DFT results

Crystal; Space group; Functional; Remark; Result
Mg4Pd2CuAu; R-3m; DFT (r2SCAN); -; "average Bader volume per Mg atom 5.6 Å³; average Bader volume per Pd atom 27.2 Å³; average Bader volume per Cu atom 22.1 Å³; average Bader volume per Au atom 29.3 Å³"
Cs2KPmCl6; P2_1/c; r²SCAN+rVV10; -; "NN Pm–Cl separation 2.71 Å; NN K–Cl separation 3.00 Å; NN Cs–Cl separation 3.46 Å"
CoRhGe; P4/nmm; r²SCAN with spin–orbit coupling; -; "μ_orb of Co (spins ∥ [110]) 0.056 μ_B; μ_orb of Rh (spins ∥ [110]) 0.006 μ_B; μ_orb of Co (spins ∥ [1 −1 0]) 0.061 μ_B; μ_orb of Rh (spins ∥ [1 −1 0]) 0.006 μ_B"
Y3AgAl8; R3m; DFT (r2SCAN); -; "unscreened Drude plasma energy 3.05 eV; minimum unscreened plasma energy over polarizations 2.46 eV; energy of the lowest plasmon mode 14.30 eV; plasmonic FOM (−Re ε/Im ε) at 633 nm 0.08; solar absorptance αs (opaque) 36 %; T_lum (film thickness 10 nm) 16 %"
MoCrB2; I4_1md; DFT (r2SCAN); -; formation energy from the elements -0.45 eV per atom
Ca3Pd2Au9; Immm; DFT (r2SCAN); -; atomic volume 20.4 Å3/atom
BiFeSbO6; P-3; r²SCAN+U; -; bulk modulus B 157 GPa
RaSr2As2; P-3m1; r²SCAN+rVV10; -; "conduction-band effective mass parallel to the ab plane 0.72 mₑ; effective electron mass in the c direction 0.63 mₑ"
Ba3SrB24; P4/mmm; DFT (r2SCAN); -; "average Bader volume per Ba atom 21.8 Å³; average Bader volume per Sr atom 17.0 Å³; average Bader volume per B atom 9.3 Å³"
Zr2Cu2Au; P4/mbm; DFT (r2SCAN); -; "lightness in the CIE L*a*b* color space 74; a* 5; CIELAB b* (+ yellow, − blue) 0.00; C*ab 5"
C9H7I2Mo; P-1; r²SCAN+rVV10; -; "Bader partial charge averaged over Mo sites 1.10 e; Bader partial charge averaged over C sites -0.09 e; Bader partial charge averaged over H sites 0.07 e; Bader partial charge averaged over I sites -0.39 e"
Fr2NbTe3O12; R-3m; DFT (r2SCAN); -; total magnetic moment per atom 0.00 μ_B/atom
K2Se2O7; C2/c; DFT (r2SCAN); -; "shear elastic modulus 13.3 GPa; elastic modulus (E) 34.1 GPa; negative ratio of transverse to axial strain 0.28; crystal density 3.20 g/cc; bulk modulus (K) 26.2 GPa; AU 0.65"
TaNb3Se2; C2/m; DFT (r2SCAN); metallic, and in good metals electrons carry most of the heat; "B/G 2.13; longitudinal elastic wave velocity (vl) 4.85 km s⁻¹; transverse sound velocity 2.60 km s⁻¹; average sound speed v_avg 2.91 km s⁻¹; T_Debye 326 K; minimum lattice contribution to the thermal conductivity 0.79 W/mK"
MnCuSb2; Amm2; DFT (r2SCAN); -; "unscreened Drude plasma energy 6.85 eV; minimum unscreened plasma energy over polarizations 6.78 eV; energy of the lowest plasmon mode 16.08 eV; plasmonic FOM (−Re ε/Im ε) at 633 nm 0.55; solar absorptance αs (opaque) 31 %; T_lum (film thickness 10 nm) 23 %"
FeV2S4; P1; hybrid DFT (HSE06); -; calculated electronic band gap 1.21 eV
Ba3YbTa2O9; P-3m1; DFT (r2SCAN); -; "abs. cross section per particle volume (small sphere in water, 400–700 nm) 2.8 μm²/μm³; abs. cross section per particle volume (small sphere in water, 700–1350 nm) 5.3 μm²/μm³"
Au2SnBi; R3m; r²SCAN+rVV10; -; "principal component of the electric field gradient at the tin site 3.85 ×10²¹ V/m²; asymmetry parameter of the electric field gradient at Sn 0.00; principal component of the electric field gradient at the bismuth site 1.33 ×10²¹ V/m²; asymmetry parameter of the electric field gradient at Bi 0.00; magnitude of the Bi quadrupole coupling constant 13.5 MHz; highest Bi NQR frequency 2.26 MHz"
LaIrPt; Imma; DFT (r2SCAN); -; atomic volume 19.4 Å3/atom
Y4Ru3In; P4/mmm; DFT (r2SCAN); -; "principal component of the electric field gradient at the yttrium site -1.81 ×10²¹ V/m²; asymmetry parameter of the electric field gradient at Y 0.42; principal component of the electric field gradient at the indium site -1.69 ×10²¹ V/m²; asymmetry parameter of the electric field gradient at In 0.00; magnitude of the In quadrupole coupling constant 31.6 MHz; highest In NQR frequency 5.27 MHz"
SrPdH3; Pm-3m; DFT (r2SCAN); -; "real part of the relative permittivity at 633 nm -3.2; ε2 at 633 nm 0.59"
C2H8Co3O10S2; P2_1/c; r²SCAN+rVV10; -; "B/G 1.75; longitudinal elastic wave velocity (vl) 5.07 km s⁻¹; transverse sound velocity 2.89 km s⁻¹; average sound speed v_avg 3.21 km s⁻¹; T_Debye 457 K; minimum lattice contribution to the thermal conductivity 1.4 W/mK"
Ca2Cu3AuSn4; P-4m2; DFT (r2SCAN); -; "R at λ = 450 nm 49 %; R at λ = 550 nm 42 %; R at λ = 633 nm 59 %; R at λ = 650 nm 61 %"
MnPd6Cu5; Cmmm; DFT (r2SCAN); -; "average Bader volume per Mn atom 10.4 Å³; average Bader volume per Pd atom 16.0 Å³; average Bader volume per Cu atom 11.1 Å³"
Rb2IrCl2F4; C2/m; DFT (r2SCAN); -; "NN Ir–F separation 1.94 Å; NN Ir–Cl separation 2.34 Å; NN Rb–F separation 2.91 Å"
CaPdGa5; P4/mmm; DFT (r2SCAN); -; "λ_dip (reflectance) 410 nm; dip reflectivity R_dip 59 %"
PdCuAuIn; F-43m; DFT (r2SCAN); -; "unscreened Drude plasma energy 8.40 eV; plasmonic FOM (−Re ε/Im ε) at 633 nm 1.8; solar absorptance αs (opaque) 23 %; T_lum (film thickness 10 nm) 54 %; avg. Im ε_inter for λ from 800 to 2500 nm 3.7"
Y3PdPt; P-1; DFT (r2SCAN); -; "N_4d(EF) of Y in states/(eV·Y atom) 1.04; N_4d(EF) of Pd in states/(eV·Pd atom) 0.14; N_5d(EF) of Pt in states/(eV·Pt atom) 0.13"
La2CoPd3Ge4; P4mm; DFT (r2SCAN); -; "N_5d(EF) of La in states/(eV·La atom) 0.76; N_4f(EF) of La in states/(eV·La atom) 0.084; N_3d(EF) of Co in states/(eV·Co atom) 1.03; N_4d(EF) of Pd in states/(eV·Pd atom) 0.33; N_4s(EF) of Ge in states/(eV·Ge atom) 0.031; N_4p(EF) of Ge in states/(eV·Ge atom) 0.49"
NbMnP; P2_1/m; DFT (r2SCAN); -; total magnetic moment per atom 0.22 μ_B/atom
LiGdAu2; P6_3/mmc; DFT (r2SCAN); -; resistivity–mean free path product along the worst axis 20.3 ×10⁻¹⁶ Ω m²
Mg2Ag6Ga3; P-1; DFT (r2SCAN); -; "Bader partial charge averaged over Mg sites 1.56 e; Bader partial charge averaged over Ag sites -0.51 e; Bader partial charge averaged over Ga sites -0.01 e"